First-principles data

Task: estimate the PBE0-D3(BJ) result for gaseous Lu(NMe2)3.
Answer: magnitude of the dipole moment 0.20 D, E$_{HOMO}$ -5.51 eV, calculated HOMO/LUMO gap, ΔE$_H$-L 4.21 eV, ZPVE 635.5 kJ/mol, molar entropy under standard conditions of pressure, 298 K 537 J/(mol K) and harmonic vibrational frequency of the most intense IR band 2947 cm-1

Task: estimate the PBE0-D3(BJ) result for the gas-phase reaction Ir(cod)Cp → Ir(cod) + Cp (cod: 1,5-cyclooctadiene) (remark: not checked against measurements).
Answer: ΔH$_r$(T = 298 K) 468.4 kJ/mol and reaction entropy ΔS at T = 298 K and p = 1 bar 212 J/(mol K)

Q: What does RPBE give for adsorbed F atom on the bare (110) surface of molybdenum (adsorbate loading of 0.89 per nm²) (remark: the same calculation in r2SCAN+rVV10 missed its lab check)?
A: The ΔE$_{ads}$ (negative means binding) is -4.66 eV and the ΔE$_{ads}$ relative to ½ F$_2$(g) is -3.67 eV.

Task: estimate the HSE06 (partly with r2SCAN force constants) + T-matrix and Boltzmann transport result for the As vacancy in c-BAs (q = +1, n$_{def}$ = 1 × 10²⁰ cm⁻³, no scattering by free carriers) (remark: the same calculation in r2SCAN missed its lab check on dopants that give free carriers; from a small supercell, whose images affect the defect strongly; a lower structure may have been missed; this charge state may not be the stable one).
Answer: loss of lattice thermal conductivity (LTC) at 300 K 94 % and defect-induced thermal resistivity at 300 K 9.5 m K/kW

Task: estimate the transition-state theory on rev-vdW-DF2//r2SCAN+rVV10 (no better than guessing on published processes) result for the initial uptake of bis(tert-butylimido)bis(dimethylamido)molybdenum after the inhibitor bis(dimethylamino)dimethylsilane (100 Pa; a layer with a one-molecule gap in each cell wherever it stays) on bare Mo(110) surface relative to amorphous SiO$_2$ with 4.1 OH nm⁻² (10 Pa precursor partial pressure) (remark: this method missed its lab check on sticking probabilities; first steps on ideal surfaces, not a film's selectivity; one patch of a glass that a learned potential made; the limits are for a further step that takes 1 s or no time; the slab has a lower form; this approach missed its lab check on selectivity; uptake on Mo(110) is rough; uptake on SiO2 is rough).
Answer: log10 uptake-rate ratio, Mo(110) over SiO$_2$, at 150 °C (lower bound) 5.1, log10 uptake-rate ratio, Mo(110) over SiO$_2$, at 250 °C (lower bound) 1.9, maximum log10 ratio of uptake rates, Mo(110) over SiO$_2$, at 150 °C (upper bound) 9.0 and maximum log10 ratio of uptake rates, Mo(110) over SiO$_2$, at 250 °C (upper bound) 8.6

Q: What does B2GP-PLYP-D3(BJ)//ωB97X-D3(BJ) give for the gas-phase dissociative electron attachment e⁻ + AsO2(OH) → AsO2⁻ + OH (remark: not checked against measurements)?
A: The thermochemical onset at 0 K is -0.39 eV.

Q: What does RPBE//rev-vdW-DF2 give for the surface step CH$_3$C(ads) → CH$_3$(ads) + C(ads) on C54-phase TiSi$_2$(111) with Si termination?
A: The activation energy from the adsorbed reactant is 1.24 eV.

Task: estimate the HSE06 result for Ni on Pd's site in free-standing monolayer PdS2 (pentagonal) (remark: such values missed their lab check).
Answer: charge-state transition level (−1/0) referenced to the VBM 2.29 eV, charge-state transition level (−1/0) under the CBM -0.10 eV and ε(0/-1) − E$_{vac}$ -3.91 eV

Task: estimate the LDA result for manganese-doped ZrO$_2$ in the polar Pca2_1 phase, Mn on 9.38% of cation sites with compensating V_O on 4.69% of O sites (fully relaxed, one Zr$_{29}$Mn$_3$O$_{61}$ special quasirandom structure (SQS), single-domain, x_1 along the long axis and x_3 along P, with P referenced to fluorite) (remark: not checked against measurements; a more distorted form of the stress-free polar phase is lower).
Answer: stiffness coefficient C11 307 GPa, stiffness coefficient C22 366 GPa, stiffness coefficient C33 349 GPa, stiffness coefficient C23 128 GPa, stiffness coefficient C13 104 GPa and stiffness coefficient C12 137 GPa

Task: estimate the r2SCAN+rVV10 result for isolated Re atom on a suspended pristine GaS monolayer (remark: not checked against measurements; may not be converged; the highest hop lies on one face, not in the crossing).
Answer: ΔE‡ for passage through the sheet from the most stable site 3.92 eV

Task: estimate the r2SCAN result for As substituting for Si at the Σ5 (210)[001] symmetric tilt grain boundary in diamond-cubic Si (substituting for Si 0.8 Å from the boundary plane, charge 0, one solute atom per 0.99 nm²) (remark: not checked against measurements; a carrier is delocalized, so it depends on the cell's size).
Answer: E$_{seg}$ vs. substitutional solute in bulk Si (E$_{seg}$ < 0: segregation favored) -0.11 eV

Task: estimate the r2SCAN result for an O atom (bonded to 1 In and 2 Ga; 3.46 Å from the defect) at an O vacancy holding one H (charge +1; as H on metal; the missing O was bonded to 1 In and 3 Ga; nearest metals Ga at 2.1 Å, Ga at 2.1 Å, In at 2.2 Å, Ga at 2.4 Å and Ga at 3.2 Å) in amorphous In-Ga oxide (In:Ga = 1:2) (remark: not checked against measurements; a learned potential made the glass; without the cell's charged background, about 0.2 eV higher per unit of positive charge; with the core hole its sign may differ).
Answer: ΔE$_B$(O 1s, initial state) with respect to the pristine-film O average 0.09 eV and ΔE$_B$(O 1s, initial state) with respect to the same site in the defect-free cell 0.00 eV